First-principles data

RPBE//r2SCAN+rVV10 run on (2×1) Si(100) with H on every dimer atom, one each, etch step (*Si)2(*SiH)SiH + Cl2(g) → (*Si)(*SiH)SiHCl + *SiCl (Cl2 breaking the Si-Si back bond), A = 1.18 nm² per surface cell (remark: not checked against measurements) finished: adsorption energy E_ads prior to reaction, with negative values for exothermic adsorption = 0.11 eV